Calculated properties

crystal & case & theory & remark & log₁₀ of the reaction probability per gas-surface collision at 300 °C, without blocking by the layer \\
\hline
*MoO2I2 → *MoOI2 + *O on Mo(110) predosed with oxygen to 10.7 atoms nm⁻² & 1.12 nm² cell & harmonic transition-state theory on rev-vdW-DF2 & this method missed its lab check on clean surfaces' barriers; the layer has a lower arrangement that the search missed; the barrier may be far too high, as the path may not begin at the reactant's lowest pose; the layer rearranges into a higher form than its reference, and a lower one may exist & 0.0 \\
CH3CH2OH* dissociation to CH3CH2O* and H* on the Ir(111) surface at a Cp precoverage of 1.9 nm⁻² & 1.61 nm² cell & harmonic transition-state theory on r2SCAN+rVV10//rev-vdW-DF2 & the same calculation in rev-vdW-DF2 missed its lab check on clean surfaces' barriers; the layer has a lower arrangement that the search missed; any barrier to entering the layer is left out & -1.8 \\